DFT results

Calculations on the C–C scission C2(a) → 2 C(a) on the Rh(111) slab with harmonic transition-state theory on RPBE//rev-vdW-DF2 yield a log10 k_fwd (s⁻¹) at 200 °C of 2.0, a log10 k_fwd (s⁻¹) at 300 °C of 3.9, a log10 k_fwd (s⁻¹) at 400 °C of 5.2 and a common logarithm of the rate constant of the back reaction in s⁻¹ per site, at 300 °C and unit coverages of -1.5.
Calculations on a polar o-phase (Pca21) HfO2 (001) film with 6 layers of metal ions and vacuum on both sides (polar axis c, 1×2 cell, with 2 × (OH⁻ added on the positive face and H⁺ added on the negative face), doped with 1 La for Hf and 1 F for O per 52 Å² cell, dopants in the outermost cation layer at the polarization's negative face) with r2SCAN on r2SCAN+rVV10 geometries (remark: not checked against measurements; sensitive to the arrangement of H) yield a change in E_vac(positive polar face) − E_vac(negative polar face) due to doping of 0.23 eV.
Calculations on Zn and Si co-doped wurtzite GaN (16.7% and 16.7% of cation sites, respectively) (stress-free, one quasi-random Ga32Zn8Si8N48 cell) with LDA (remark: not checked against measurements) yield an electromechanical coupling coefficient k_t² of 1.6 %.
Calculations on the reaction MoO(acac)2(OH)* → MoO2(acac)2* + H* on Mo(321) (acac: acetylacetonate) with RPBE//rev-vdW-DF2 (remark: this method puts whole depositions too far uphill) yield a reaction energy with each species adsorbed separately of -0.21 eV.
With RPBE//rev-vdW-DF2, we obtain for CCCC* → 2 C2* on Ru(0001) (remark: the barrier may be too low, as DFT didn't follow the whole path) a transition-state energy relative to the adsorbed reactant of 1.27 eV.
With transition-state theory on ωB97M-V//r2SCAN+rVV10, we obtain for the reaction O-H* + Hf(MeCp)2Me(OMe) → O-Hf(MeCp)2Me* + MeOH (Hf(MeCp)2Me(OMe) = methoxo(methyl)bis(methylcyclopentadienyl)hafnium) at a full inhibitor layer of trimethoxy(propyl)silane (bound by Si(nPr)(OMe)3 + H* → SiC5H13O2* + CH4O; 2.5 per nm²) on a-HfO2 with an OH site density of 6.7 sites/nm² (1.19 nm² cell, gas at 10 Pa) (remark: not checked against measurements; a structure isn't fully relaxed; from a constrained structure, not a true saddle; one patch of a glass that a learned potential made; the final products' energy is unknown; with estimated vibrations) a log10 of the site-normalized net reaction rate in s⁻¹ at 150 °C, with competing channels neglected of -50.9, a log10 of the site-normalized net reaction rate in s⁻¹ at 250 °C, with competing channels neglected of -42.0 and a log10 of the site-normalized net reaction rate in s⁻¹ at 350 °C, with competing channels neglected of -35.9.
With r2SCAN, we obtain for an O atom (bonded to 1 Ga and 2 Zn at 1.81 to 1.99 Å) in InGaZnO4 (amorphous, low density, 4.75 g/cm³) (defect-free, quenched sample 6) (remark: such values missed their lab check; a learned potential made the glass) a ¹⁷O QCC (C_Q) of 5.40 MHz and a ηQ of 0.44.
With ωB97M-V/C-PCM//B3LYP-D4, we obtain for the aqueous cleavage of the Si-O bond of Si(CH2SiH3)(OH)2-OSiH3 (a cluster model of a low-k film or a silane's monolayer) by HF with H3O⁺ (3 further explicit waters, etchant at 1 mol/L, its parts already together, associative path) (remark: this method missed its lab check) a ΔG of the reactant complex vs. separated reactants (25 °C) of 13.7 kJ mol⁻¹, a free energy of activation from the separated reactants to the first transition state at 25 °C (Si–F bond formation with 3 hydrogen transfers) of 66.5 kJ mol⁻¹, a G(first intermediate, adduct) − G(separated reactants) at 25 °C of 25.6 kJ mol⁻¹, a relative Gibbs energy of the adduct INT2 (25 °C, separated reactants as zero) of 21.6 kJ mol⁻¹, a ΔG‡ for H transfer via TS3 measured from the separated reactants at 25 °C of 48.7 kJ mol⁻¹ and a Gibbs free energy of the third intermediate (adduct) relative to the separated reactants at 25 °C of 33.9 kJ mol⁻¹.
Calculations on the reaction O-H* + Hf(NMe2)4 → O-Hf(NMe2)3* + HNMe2 (Hf(NMe2)4 = tetrakis(dimethylamido)hafnium) at a full inhibitor layer of trimethoxy(propyl)silane (bound by Si(nPr)(OMe)3 + H* → SiC5H13O2* + CH4O; 1.8 per nm²), less one molecule per cell, on TiN(111) with a full monolayer of O at the next-layer N lattice sites and 1/3 ML H bonded to O (1.62 nm² cell) with r2SCAN+rVV10 (remark: not checked against measurements; other bonds change too) yield a ΔE, separated reactants → separated products of -3.52 eV.
With r2SCAN, we obtain for Ca-substituted Pbca Hf0.5Zr0.5O2 (antipolar orthorhombic), Ca/(all cations) = 3.12%, compensating O vacancy site fraction = 1.56% (clamped to the polar phase's (001) plane at +2% biaxial strain, in its own lowest orientation, one quasi-random Zr16Hf15CaO63 cell) (remark: not checked against measurements) a short lattice constant of the pseudocubic cell of 4.963 Å, an intermediate pseudocubic lattice constant of 5.157 Å and a max(apc, bpc, cpc) of 5.374 Å.
With rev-vdW-DF2//r2SCAN+rVV10, we obtain for the reaction [C4H12NSi]H* + HfCl4 → [C4H12NSi]HfCl3* + HCl at a full inhibitor layer of bis(dimethylamino)dimethylsilane (bound by SiMe2(NMe2)2 + 2 H* → SiC4H13N* + C2H7N; 2.0 per nm²) on a-WO3 surface (4.1 OH nm⁻²) representing the native oxide of tungsten (1.46 nm² cell) (remark: not checked against measurements; a product has no bond to the surface, and might desorb; one patch of a glass that a learned potential made; other bonds change too; the reference layer relaxed to a lower form) a ΔE, separated reactants → separated products of 0.41 eV.
With r2SCAN+rVV10, we obtain for the reaction CH3* + H* → CH4(g) (recombinative desorption) at two neighbouring atoms of a step's edge (Si-CH3 and Si-H) on otherwise hydrogen-terminated Si(001) 2x1 surface with non-rebonded SB-type steps (4.73 nm² cell) (remark: not checked against measurements; a state with two lone dangling bonds may have a lower, spin-polarized form; its electronic state is in doubt) a net reaction energy to the desorbed, separated products of 1.95 eV, a reaction energy ΔE before by-product desorption, products adsorbed of 1.81 eV and an E_des of the gaseous product of 0.14 eV.
With LAK, we obtain for Y2RhSi3 in P63/mmc, no. 194 (r2SCAN structure) a Fermi velocity averaged over the Fermi surface of 5.15 ×10⁵ m/s.
With LAK ΔSCF on r2SCAN geometries, we obtain for a random atom in amorphous In-Ga oxide (In:Ga = 3:1) (defect-free) (remark: not checked against measurements; a learned potential made the glass) a site-averaged Ga 2p CLS (8 sites, site BE minus mean Ga BE in the defect-free film) of -0.08 eV, a Ga 2p core-level binding energy shift relative to the Ga average in the defect-free film (minimum over 8 sites) of -0.37 eV, a highest Ga 2p core-level shift among 8 sites, relative to the mean Ga 2p binding energy of the defect-free film of 0.29 eV, a dispersion (1 s.d.) of gallium 2p core-level shifts among 8 sites of 0.23 eV, an average Ga 2p chemical shift for gallium bonded to 4 O (5 sites, relative to the mean gallium binding energy in the defect-free film) of -0.03 eV and an average Ga 2p chemical shift for gallium bonded to 5 O (3 sites, relative to the mean gallium binding energy in the defect-free film) of -0.16 eV.
With r2SCAN, we obtain for Li and Nb co-doped wurtzite GaN (12.5% and 12.5% of cation sites, respectively) (stress-free, one quasi-random Ga36Li6Nb6N48 cell, single domain) (remark: the same calculation in r2SCAN+rVV10 missed its lab check; the gap is narrow, which makes responses unsure; functionals disagree widely) a piezoelectric strain constant d33 of -1.4 pm/V and an effective piezoelectric coefficient d33,f of a clamped film along c of -2.16 pm/V.
With RPBE ΔSCF on r2SCAN+rVV10 geometries, we obtain for an O atom (in C5O5W; bonded to C; one of 5 alike) of reacted W(CO)6 (split into C5O5W (on Co and Si) and CO (on Co)) on pristine CoSi2(111) terminated by a complete Si–Co–Si triple layer (coverage 0.91 per nm²) (remark: its lab check passed, but had no case like this; other products may be lower; a charge-transfer final state, so the main line may lie higher) an O 1s core-level binding energy (CLBE, Fermi-level reference, aligned to one measured peak) of 532.38 eV.